At the LAK level, Mg2ZrAu2Ga2 (space group C2/m) shows a density of states within about 0.4 eV of the Fermi level of 0.383 states/eV per atom.
According to N12, TaNb2W8 (space group C2/m) (remark: doubtful: it includes the strain energy of another functional's geometry) has a formation energy of -0.07 eV per atom.
According to HSE, a neutral Pd-on-Sc antisite in Sc3Pd2Al3Si (space group P31m) (54-atom cell) has a density of states within about 0.4 eV of the Fermi level of 0.302 states/eV per atom.
At the WC level, the (110) surface of LaNi3Zn2 (space group Cmcm) (6.1 Å film) shows a calculated band gap of 0.00 eV.
At the HSE level, Pt substituting for Ag in AgMnTiS4 (space group Imma) (1 in 4) shows a density of states within about 0.4 eV of the Fermi level of 0.259 states/eV per atom, a net spin moment of the cell of 0.018 μB and a largest spin moment on one atom of 3.830 μB.
According to HISS+SOC, a sheet of ZrSn2S6 (space group P-31m) (3 layers) has an electron affinity of 5.68 eV.
At the GGA-PBEsol level, LiLaPd (space group P-62m) shows a density of states within about 0.4 eV of the Fermi level of 0.607 states/eV per atom.
At the GGA-PBEsol level, the (110) surface of KTiPSe5 (space group C2/m) (13.5 Å film) shows an electron affinity of 4.71 eV.
At the GGA-PBEsol level, a neutral Y vacancy (next to 3 Ge and 3 Se) in Y6Ge2Se3S (space group P-1) (36-atom cell) shows a density of states within about 0.4 eV of the Fermi level of 0.303 states/eV per atom.
According to WC, Ta2W (space group I4/mmm) has a density of states within about 0.2 eV of the Fermi level of 0.933 states/eV per atom and a mean Fermi velocity of 5.301 10⁵ m/s.
At the SOGGA level, ordered Hf1.5Zr0.5N (space group C2/m) shows a density of states within about 0.4 eV of the Fermi level of 0.696 states/eV per atom.
According to HSE, Al2NP (space group Cm) has a lattice constant a of 11.41 Å, a lattice constant b of 3.458 Å, a lattice constant c of 6.050 Å, a density of 2.804 g/cm³, a mean distance to the nearest neighbour of 2.017 Å and a β of the conventional cell of 101.0 °.
According to HSE, Ag2SiS3 (space group P21/c) has a calculated band gap of 2.58 eV.
According to GGA-PBEsol, Y3PtGa3Sn2 (space group P-62m) has a formation energy of -0.79 eV per atom.
At the HSEsol level, the (11-20) surface of ordered YAs0.5Sb0.5 (space group P63/mmc) (8.3 Å film) shows a calculated smallest direct gap of 0.793 eV.
At the GGA-PBEsol level, the (110) surface of MoIr (space group P4/mmm) (9.7 Å film) shows a density of states within about 0.2 eV of the Fermi level of 0.976 states/eV per atom.